DFT results

O/NiSi(010) (coverage 14.2 atoms nm⁻², clean starting surface, Pnma cell with b shortest), reaction H2O(g) → O(surface) + H2(g), 1.13 nm² cell; rev-vdW-DF2//r2SCAN+rVV10 (remark: not checked against measurements; a rebuilt layer, which a real surface needn't reach; the starting surface has a lower form); ΔEr averaged over coverage from 0 to this value: -1.49 eV
Cu2O(111) (initially clean) + 0.8 HCl(ads) per nm², reaction HCl(g) → HCl(surface, split or whole), 1.24 nm² cell; rev-vdW-DF2//r2SCAN+rVV10 (remark: not checked against measurements; a rebuilt layer, which a real surface needn't reach; its electronic state is in doubt); ΔEr averaged over coverage from 0 to this value: -2.12 eV
clean Ru(10-10) surface after uptake of 8.7 Br atoms/nm², reaction HBr(g) → Br(surface) + 1/2 H2(g), 0.92 nm² cell; RPBE//r2SCAN+rVV10 (remark: r2SCAN+rVV10 missed its lab check; r2SCAN+rVV10's magnetism here may be an artefact); ΔEr averaged over coverage from 0 to this value: -1.04 eV
Ge(111):H (one H atop each top-layer Ge atom) at an added H coverage of 9.6 per nm², reaction H(g) → H(surface), 1.25 nm² cell; r2SCAN+rVV10 (remark: this method missed its lab check on metals; a rebuilt layer, which a real surface needn't reach); ΔEr averaged over coverage from 0 to this value: -2.13 eV
initially bare diamond(100), with symmetric dimers (2×1), after adsorbing 4.0 Cl per nm², reaction Cl(g) → Cl(surface), 1.01 nm² cell; rev-vdW-DF2//r2SCAN+rVV10 (remark: r2SCAN+rVV10 missed its lab check on metals; r2SCAN+rVV10's magnetism here may be an artefact); ΔEr averaged over coverage from 0 to this value: -3.55 eV
clean Rh(111) surface after uptake of 4.0 Br atoms/nm², reaction HBr(g) → Br(surface) + 1/2 H2(g), 0.75 nm² cell; r2SCAN+rVV10 (remark: this method missed its lab check; r2SCAN+rVV10's magnetism here may be an artefact); ΔEr averaged over coverage from 0 to this value: -1.88 eV
Si(100) slab with I surface coverage of 8.5 atoms per square nanometre, built from the bare p(2×2) surface with buckled dimers, reaction 1/2 I2(g) → I(surface), 1.18 nm² cell; r2SCAN+rVV10 (remark: this method missed its lab check on metals; a rebuilt layer, which a real surface needn't reach); ΔEr averaged over coverage from 0 to this value: -1.46 eV; average ΔE of reaction over the coverage range from 6.8 per nm² to the present coverage: 0.41 eV
rearranged form of amorphous SiO2 with F, after adsorbing 4.1 HF per nm², reaction HF(g) → HF(surface, split or whole), 1.45 nm² cell; rev-vdW-DF2//r2SCAN+rVV10 (remark: not checked against measurements; a rebuilt layer, which a real surface needn't reach; one patch of a glass that a learned potential made); average ΔE of reaction over the coverage range from 2.8 per nm² to the present coverage: -0.75 eV
13.1 H atoms nm⁻² on initially bare Si0.5Ge0.5(100) with p(2×2) buckled dimers, reaction 1/2 H2(g) → H(surface), 1.23 nm² cell; HSE06//r2SCAN+rVV10 (remark: r2SCAN+rVV10 missed its lab check on metals; a rebuilt layer, which a real surface needn't reach; one random arrangement of the alloy); ΔEr averaged over coverage from 0 to this value: -0.43 eV; average ΔE of reaction over the coverage range from 9.8 per nm² to the present coverage: 0.03 eV
initially bare ZrN(100), after adsorbing 14.3 F per nm², reaction F(g) → F(surface), 0.84 nm² cell; r2SCAN+rVV10 (remark: not checked against measurements; a rebuilt layer, which a real surface needn't reach; the slab may be too thin); ΔEr averaged over coverage from 0 to this value: -5.63 eV
rearranged form of fluorinated α-Al2O3(1-102), with terminal F and bridging F, after replacing 2.5 O per nm² by 2 F each, reaction O(surface) + F2(g) → 2 F(surface) + 1/2 O2(g), 1.22 nm² cell; RPBE//r2SCAN+rVV10 (remark: not checked against measurements; a rebuilt layer, which a real surface needn't reach); ΔEr averaged over coverage from 0 to this value: -4.34 eV
initially bare rutile SnO2(110), after adsorbing 1.6 HBr per nm², reaction HBr(g) → HBr(surface, split or whole), 1.29 nm² cell; RPBE//r2SCAN+rVV10 (remark: not checked against measurements; sensitive to the slab's thickness); ΔEr averaged over coverage from 0 to this value: -1.66 eV; average ΔE of reaction over the coverage range from 0.8 per nm² to the present coverage: -1.68 eV
restructured clean m-ZrO2(001) after adsorption of 11.2 HF molecules per nm², reaction HF(g) → HF(surface, split or whole), 1.07 nm² cell; RPA@PBEsol//r2SCAN+rVV10 (remark: not checked against measurements; a rebuilt layer, which a real surface needn't reach); ΔEr averaged over coverage from 0 to this value: -1.54 eV
formerly bare NbN(100) after exchanging 7.7 N per nm² for F at 3 F per N, reaction N(surface) + 3 HF(g) → 3 F(surface) + NH3(g), 0.78 nm² cell; r2SCAN+rVV10 (remark: not checked against measurements; a rebuilt layer, which a real surface needn't reach; r2SCAN+rVV10's magnetism here may be an artefact; the slab may be too thin); ΔEr averaged over coverage from 0 to this value: -3.27 eV; average ΔE of reaction over the coverage range from 5.2 per nm² to the present coverage: -3.33 eV
fluorinated monoclinic HfO2(001) with 7.6 bridging F/nm², after adsorption of 5.7 HF/nm², reaction HF(g) → HF(surface, split or whole), 1.05 nm² cell; HSE06//r2SCAN+rVV10 (remark: not checked against measurements; a rebuilt layer, which a real surface needn't reach; the starting surface has a lower form); ΔEr averaged over coverage from 0 to this value: -1.26 eV; average ΔE of reaction over the coverage range from 3.8 per nm² to the present coverage: -0.89 eV
I-adsorbed InP(110) (θ = 10.9 I/nm², initially adsorbate-free surface), reaction 1/2 I2(g) → I(surface), 1.47 nm² cell; HSE06//r2SCAN+rVV10 (remark: r2SCAN+rVV10 missed its lab check on metals; a rebuilt layer, which a real surface needn't reach); ΔEr averaged over coverage from 0 to this value: -0.72 eV; average ΔE of reaction over the coverage range from 8.2 per nm² to the present coverage: -0.04 eV
β-Si3N4(10-10) with 4.5 NH2 per nm² and 4.5 NH per nm², after exchanging 0.8 NH2 per nm² for Cl, reaction NH2(surface) + 1/2 Cl2(g) → Cl(surface) + 1/2 N2(g) + H2(g), 1.32 nm² cell; rev-vdW-DF2//r2SCAN+rVV10 (remark: not checked against measurements); ΔEr averaged over coverage from 0 to this value: -0.36 eV
initially bare rutile GeO2(110), after replacing 1.9 O per nm² by S, reaction O(surface) + 1/2 S2(g) → S(surface) + 1/2 O2(g), 1.07 nm² cell; RPBE//r2SCAN+rVV10 (remark: not checked against measurements; sensitive to the slab's thickness); ΔEr averaged over coverage from 0 to this value: 1.76 eV
clean Mo(211) surface after uptake of 8.3 S atoms/nm², reaction S(g) → S(surface), 0.97 nm² cell; rev-vdW-DF2//r2SCAN+rVV10 (remark: r2SCAN+rVV10 missed its lab check; a rebuilt layer, which a real surface needn't reach; r2SCAN+rVV10's magnetism here may be an artefact); ΔEr averaged over coverage from 0 to this value: -5.80 eV
O/CoSi2(111) (Si-Co-Si trilayer termination) at 12.8 O nm⁻², from the clean surface, reaction 1/2 O2(g) → O(surface), 1.10 nm² cell; rev-vdW-DF2//r2SCAN+rVV10 (remark: not checked against measurements; a rebuilt layer, which a real surface needn't reach); ΔEr averaged over coverage from 0 to this value: -3.94 eV; average ΔE of reaction over the coverage range from 8.2 per nm² to the present coverage: -4.44 eV
AlN(0001), with three F for every four top Al atoms, after replacing 6.0 N per nm² by 3 F each, reaction N(surface) + 3 HF(g) → 3 F(surface) + NH3(g), 1.00 nm² cell; rev-vdW-DF2//r2SCAN+rVV10 (remark: not checked against measurements; a rebuilt layer, which a real surface needn't reach; the polar slab has an unscreened field); ΔEr averaged over coverage from 0 to this value: -3.88 eV; average ΔE of reaction over the coverage range from 4.0 per nm² to the present coverage: -3.50 eV
GaN(10-10) passivated by one NH2 on each outermost Ga and one H on each outermost N, with 6.1 HCl per nm² adsorbed, reaction HCl(g) → HCl(surface, split or whole), 0.99 nm² cell; RPBE//r2SCAN+rVV10 (remark: not checked against measurements); ΔEr averaged over coverage from 0 to this value: -0.90 eV; average ΔE of reaction over the coverage range from 4.1 per nm² to the present coverage: -0.72 eV
H/In2O3(111) (bixbyite, 6.8 atoms nm⁻² adsorbed on the clean surface), reaction 1/2 H2(g) → H(surface), 1.78 nm² cell; HSE06//r2SCAN+rVV10 (remark: not checked against measurements; a rebuilt layer, which a real surface needn't reach; electrons probably enter the slab's conduction band, so it's sensitive to the cell and method); ΔEr averaged over coverage from 0 to this value: -0.40 eV; average ΔE of reaction over the coverage range from 4.5 per nm² to the present coverage: -0.47 eV
initially bare TaN(100) in its cubic phase, after Cl-for-N substitution of 2.6 N per nm² at 3 Cl per N, reaction N(surface) + 3 HCl(g) → 3 Cl(surface) + NH3(g), 0.77 nm² cell; rev-vdW-DF2//r2SCAN+rVV10 (remark: not checked against measurements; r2SCAN+rVV10's magnetism here may be an artefact; the starting surface has a lower form); ΔEr averaged over coverage from 0 to this value: -4.09 eV; average ΔE of reaction over the coverage range from 1.3 per nm² to the present coverage: -3.96 eV
rearranged form of hydroxylated tetragonal SrTiO3(001), SrO-ended, with OH that bridge two Sr and lattice OH, after adsorbing 1.7 HF per nm², reaction HF(g) → HF(surface, split or whole), 1.21 nm² cell; HSE06//r2SCAN+rVV10 (remark: not checked against measurements); ΔEr averaged over coverage from 0 to this value: -1.58 eV; average ΔE of reaction over the coverage range from 0.8 per nm² to the present coverage: -1.63 eV
anatase-phase TiO2(001) slab, bare at the start, after O → 2 F replacement at 7.0 O sites per nm², reaction O(surface) + 2 HF(g) → 2 F(surface) + H2O(g), 1.28 nm² cell; HSE06//r2SCAN+rVV10 (remark: not checked against measurements; the starting surface has a lower form); ΔEr averaged over coverage from 0 to this value: -1.71 eV; average ΔE of reaction over the coverage range from 5.5 per nm² to the present coverage: -1.21 eV
4H-SiC(000-1), with one H on each top C atom, after replacing 6.1 H per nm² by Br, reaction H(surface) + 1/2 Br2(g) → Br(surface) + 1/2 H2(g), 0.98 nm² cell; rev-vdW-DF2//r2SCAN+rVV10 (remark: r2SCAN+rVV10 missed its lab check on metals; on the hexagonally stacked one of this polytype's two terraces); ΔEr averaged over coverage from 0 to this value: 0.26 eV
1L-MoS2 after adsorption of 5.7 H/nm², reaction H(g) → H(surface), 1.40 nm² cell; rev-vdW-DF2//r2SCAN+rVV10 (remark: not checked against measurements; a rebuilt layer, which a real surface needn't reach; its electronic state is in doubt); ΔEr averaged over coverage from 0 to this value: -1.37 eV
(2×1) O/W(110) surface (1/2 ML O in 3-fold hollows) with an additional 21.2 adsorbed F per nm², reaction 1/2 F2(g) → F(surface), 1.13 nm² cell; RPBE//r2SCAN+rVV10 (remark: r2SCAN+rVV10 missed its lab check; a rebuilt layer, which a real surface needn't reach); ΔEr averaged over coverage from 0 to this value: -3.00 eV; average ΔE of reaction over the coverage range from 14.1 per nm² to the present coverage: -2.68 eV
clean Ag(100) surface after uptake of 24.1 O atoms/nm², reaction 1/2 O2(g) → O(surface), 1.33 nm² cell; rev-vdW-DF2//r2SCAN+rVV10 (remark: r2SCAN+rVV10 missed its lab check; a rebuilt layer, which a real surface needn't reach; the slab may be too thin); ΔEr averaged over coverage from 0 to this value: -0.39 eV; average ΔE of reaction over the coverage range from 18.1 per nm² to the present coverage: -0.28 eV
Cl-adsorbed In0.5Ga0.5As(110) (θ = 16.5 Cl/nm², initially adsorbate-free surface), reaction 1/2 Cl2(g) → Cl(surface), 1.46 nm² cell; r2SCAN+rVV10 (remark: this method missed its lab check on metals; a rebuilt layer, which a real surface needn't reach; the alloy is an ordered stand-in); ΔEr averaged over coverage from 0 to this value: -1.59 eV; average ΔE of reaction over the coverage range from 12.3 per nm² to the present coverage: -1.34 eV
initially bare Co(0001), after adsorbing 4.8 H per nm², reaction 1/2 H2(g) → H(surface), 0.63 nm² cell; RPBE//r2SCAN+rVV10 (remark: r2SCAN+rVV10 missed its lab check); ΔEr averaged over coverage from 0 to this value: -0.37 eV; average ΔE of reaction over the coverage range from 1.6 per nm² to the present coverage: -0.37 eV